First-principles data

Calculations on a (100) slab of monoclinic MnPt2Cu6 (C2/m) (5.3 Å thick film) with LDA (remark: not the ground state) yield a density of states within about 0.2 eV of the Fermi level of 0.418 states/eV per atom, a spin polarisation near the Fermi level of -15.70 % and a largest spin moment on one atom of 3.570 μB.
Calculations on the (10-10) surface of Zr2Ga (P63/mmc) (4.2 Å film) with r2SCAN-L yield a work function of 3.62 eV.
Calculations on cubic Ti6Al2C (Fm-3m) with r2SCAN yield a density of states within about 0.4 eV of the Fermi level of 0.935 states/eV per atom, a spin polarisation near the Fermi level of -16.58 % and a largest spin moment on one atom of 0.278 μB.
With r2SCAN, we obtain for a neutral Bi vacancy in Mg2GaBiO6 (R3) (40-atom cell) a net spin moment of the cell of 5.002 μB and a largest spin moment on one atom of 0.658 μB.